First-principles data

LaYGe₄ in P6/mmm, no. 191, 1/1 superlattice by DFT-r2SCAN → volume 23 Å3/atom
HgPbMg2Se4 in P3m1, 2 + 2 superlattice by MS2 → volume 30 Å3/atom
YNiIr in Imma, no. 74, 1/1 superlattice by PET-OMat-S (machine-learned potential) → Debye temperature derived from elastic moduli 304.9 K
Fe2CoPt3Rh2 in Pmm2 by SevenNet-0 (machine-learned potential) → compression modulus 203 GPa
Ta₄MoWCo₂ in P4/nmm, no. 129, 2/2 superlattice by DFT-PBE → total magnetic moment per atom 0.3 μ_B/atom
ZnCdSeTe in Pmm2, 1 + 1 superlattice by DFT-PBEsol → electron effective mass m* 0.07 m_0
Bi₂Te₂Se, sheet, bilayer, parallel stacking, Te over Se by DFT-HSE06 → VBM depth below vacuum 5.3 eV
TaS₂, sheet by rev-vdW-DF2 → workfunction 6.1 eV
PtNiSi2 in Pmc21 by DFT-PBE → unit-cell edge length a 3.475 Å, unit cell dimension b 5.861 Å, lattice parameter c 5.409 Å, ρ 9.344 g/cc, average nearest-neighbor distance 2.338 Å, avg. distance from Ni to its 10 NNs 2.548 Å
FeBr₂, sheet, two monolayers in the same orientation, bromine above bromine by DFT (LDA) → N(E) within ~0.2 eV of EF 1.077 states/eV per atom, DOS spin polarization near EF -100 %, largest local magnetic moment (spin contribution) 3.441 μB
Sn₄SSeTe₂ in Pm, no. 6 by GLLB-SC → electron effective mass m* 0.25 m_0
AlInGaP₃ in Pm, no. 6, 1/1 superlattice by DFT-PBEsol → enthalpy of formation -0.4 eV per atom